Simulation summary

CuGaSTe in R3m was studied in DFT (PBEsol), where its a-axis length equals 3.975 Å, its unit-cell edge length c equals 19.65 Å, its mass density equals 5.426 g cm⁻³, its avg. NN distance rNN equals 2.360 Å and its minimum distance between any two atoms equals 2.241 Å.
Experiment gives Cd0.4Zn0.6O (alloy, wurtzite, P63mc) an optical gap of 2.95 eV (direct, electrodeposited polycrystalline film, optical transmission). Cd2O5Zn3 in #44 was studied in DFT (PBEsol) (remark: doubtful: the gap is so narrow that the bands may be crossed or inverted), where its theoretical band-gap energy equals 0.05 eV.